DFT results

HgZn₂NpO₆ (No. 2) by r2SCAN meta-GGA → magnetic moment 0.00 μB per atom
Mn₂(PO₄)(P₂O₇) (No. 2) by r²SCAN+U → magnetic moment 0.44 μB per atom
Gd3NbO4S3 (Pna21) by r2SCAN meta-GGA → magnetic moment 0.00 μB per atom
Fr₂NaMo₃F₁₂ (No. 166) by r²SCAN+U → magnetic moment 0.50 μB per atom
half-Heusler UNiSn by r2SCAN meta-GGA → magnetic moment 0.00 μB per atom
SrFeAl₁₁ (No. 12) by r2SCAN meta-GGA → magnetic moment 0.00 μB per atom
NiRhF₆ (No. 148) by r²SCAN+U → magnetic moment 0.38 μB per atom
MnFeZnN (No. 160) by r2SCAN meta-GGA → magnetic moment 0.00 μB per atom
Sc₂HfRh (No. 123) by r2SCAN meta-GGA → magnetic moment 0.00 μB per atom
Co₂PdTe₄ (No. 227) by r2SCAN meta-GGA → magnetic moment 0.00 μB per atom
Fe₂VSn (No. 225) by r2SCAN meta-GGA → magnetic moment 0.00 μB per atom
ScFe4Sb12 (Im-3) by r2SCAN meta-GGA → magnetic moment 0.00 μB per atom
C₁₈H₁₆CoN₁₄O₂ (No. 2) by r²SCAN+rVV10 → magnetic moment 0.06 μB per atom
MoFe₃ (No. 123) by r2SCAN meta-GGA → magnetic moment 1.73 μB per atom
Y₃FeTe (No. 11) by r²SCAN+rVV10 → magnetic moment 0.00 μB per atom
Ti₂FeAl (No. 123) by r2SCAN meta-GGA → magnetic moment 0.10 μB per atom